Computed values

K2Fe2AlGaH12 (C2) | DFT-LDA (remark: doubtful: it includes the strain energy of another functional's geometry) | KFeAlH6–KFeGaH6 mixing energy (P312 endmembers as reference) -0.300 meV/atom